Simulation summary

When an O atom (neighbours Ga at 1.81 Å (which has 4 O), Zn at 1.97 Å (4 O), In at 2.08 Å (6 O)) in amorphous InGaZnO4 (defect-free, quenched sample 6, 1 eV broadening, energy scale calibrated to ZnO's measured peak) is calculated with LAK with a full core hole on r2SCAN geometries (remark: not checked against measurements; a learned potential made the glass), the X-ray absorption cross-section σ at O K-edge peak 1 of 4 is 0.87 Mb, the peak absorption cross section at the oxygen K edge (2nd peak out of 4) is 0.96 Mb, the O K-edge XAS peak height (absolute cross section, 3rd of 4 peaks) is 0.76 Mb and the O K-edge NEXAFS peak height (absolute cross section, 4th of 4 peaks) is 0.40 Mb.